We ran r2SCAN+rVV10 on a sheet of ZrSSe in P2/m (4 layers) and found that its electron effective mass is 0.43 m_e.